gas-phase reaction PtF6 → PtF5 + F by a collision-limit estimate on ωB97M(2)//PBE0-D3(BJ) (remark: not checked against measurements; the functionals disagree widely; spin-orbit coupling is treated only roughly) => log₁₀ of the upper-bound high-pressure-limit rate coefficient in s⁻¹ at 200 °C -3.4, log₁₀ of the upper-bound high-pressure-limit rate coefficient in s⁻¹ at 300 °C 0.4, log₁₀ of the upper-bound high-pressure-limit rate coefficient in s⁻¹ at 400 °C 3.0
the gas-phase oxidative addition IrCl(CO)2 + HCl → IrHCl2(CO)2 by PBE0-D3(BJ)//ωB97X-D3(BJ) (remark: the same calculation in ωB97M-V missed its lab check on transition metals' reaction enthalpies) => reaction enthalpy ΔH_r (298 K) -93.5 kJ/mol
aminated monoclinic HfO2(001) surface with 3.8 NH2 and 3.8 OH groups per nm² (all in bridging sites), inhibitor layer of butanethiol (bound by BuSH + NH2* → C4H9S* + NH3), simulation cell cross-section 1.06 nm² by HSE06-D3(BJ)//r2SCAN+rVV10 (remark: r2SCAN+rVV10 missed its lab check on layers' densities and losses; the slab has a lower form) => saturation uptake per unit area, until sites run out or further molecules gain over 0.5 eV less than the first 3.8 molecules per nm²
bare Si(100), with buckled dimers (p(2×2)), N atom (in N2, which has no bond to the surface; bonded to N; one of 2 alike) of reacted N2O (split into N2 (with no bond to the surface) and O (on Si)), coverage 0.85 per nm² by r2SCAN ΔSCF on r2SCAN+rVV10 geometries (remark: not checked against measurements; other products may be lower; less sure, as electrons probably drifted into a level that the hole pulls down; a charge-transfer final state, so the main line may lie higher) => N 1s BE shift (reference: N attached to N in N2O vapor) -2.53 eV, N 1s final-state shift with respect to N bound to N in gas-phase N2O -3.23 eV
Sn-doped orthorhombic Pbcn Hf0.5Zr0.5O2 with 12.5% of cation sites doped, zero pressure, one Hf14Zr14Sn4O64 SQS by r2SCAN+rVV10 (remark: not checked against measurements) => minimum pseudocubic lattice parameter 4.936 Å, middle pseudocubic lattice parameter 5.199 Å, length of the longest pseudocubic cell edge 5.683 Å
reaction RuOF4(g) + 2 N2H4(g) → Ru(s) + NHNH(g) + N2(g) + H2O(g) + 4 HF(g) by CCSD(T) with measured sublimation enthalpies => change in enthalpy on reaction, ΔH, at 298 K -6.42 eV
Y-doped antipolar orthorhombic Pbca Hf0.5Zr0.5O2 with 6.25% Y on the cation sites and 1.56% charge-compensating O vacancies on the O sites, on a (111) polar-phase template at -1% epitaxial strain, in its own energetically favored orientation, one Hf15Zr15Y2O63 quasirandom configuration by PBEsol (remark: not checked against measurements) => energy difference from the polar Pca2_1 film, E − E_film(Pca2_1) -10.4 meV per formula unit
interstitial C at the metastable form of the Σ5 (310)[001] symmetric tilt grain boundary in θ-CuAl2, Γ = 1/0.91 atoms/nm² by PBEsol (remark: not checked against measurements; a lower structure may exist) => segregation energy at the most stable site, relative to an interstitial site in bulk CuAl2 (negative = favourable) -0.56 eV